First-principles data

At the HSE level, the As_Bi defect in tetragonal scheelite bismuth vanadate (I41/a) (1 of 4 replaced) shows an energy of substitution of 0.98 eV.
According to r²SCAN+rVV10, Fe substituting for Sn in Sr2SnO4 (P42/ncm) (1 in 4) has an energy of substitution of 1.42 eV.
According to AM05, the Cu_Ir defect in MgTaIrZn (F-43m) (1 of 8 replaced) (remark: doubtful: it includes the strain energy of another functional's geometry) has an energy of substitution of 2.08 eV.
According to MACE-MPA-0 (machine-learned potential), Rb substituting for Cs (site 1 of 2) in Cs3RhF6 (R-3) (1 in 9) has an energy of substitution of -0.13 eV.
At the HSE level, the Al_In defect in Pd4In3 (R-3) (1 of 12 replaced) shows an energy of substitution of -0.63 eV.
According to PET-OMat-S (machine-learned potential), Cu substituting for Ir in W3Mo3RuIr (R3) (1 in 4) has an energy of substitution of 1.23 eV.
According to HSE, the Zr_W defect (next to 2 Mo, 1 Nb and 5 W) in NbW4Mo (C2/m) (1 of 24 replaced) has an energy of substitution of 0.53 eV.
According to SevenNet-l3i5 (machine-learned potential), the Ga_Ge defect in Ag2ZnGeTe4 (I-4) (1 of 4 replaced) has an energy of substitution of -0.67 eV.
According to r²SCAN+SOC, the Sn_Ga defect (site 3 of 4) in InGa4P4As (Imm2) (1 of 12 replaced) (remark: doubtful: it includes the strain energy of another functional's geometry) has an energy of substitution of 1.96 eV.
At the MACE-MPA-0 (machine-learned potential) level, the As_Si defect (site 1 of 2) in Nb2IrPdSi2 (Pmc21) (1 of 8 replaced) shows an energy of substitution of 0.75 eV.
According to GGA-PBEsol, the Mn_Ti defect in beta-aluminum titanate (Cmcm) (1 of 6 replaced) has an energy of substitution of 4.58 eV.
At the r²SCAN+rVV10 level, the Ga_Ge defect in PdGeSe3 (C2/m) (1 of 6 replaced) shows an energy of substitution of -0.17 eV.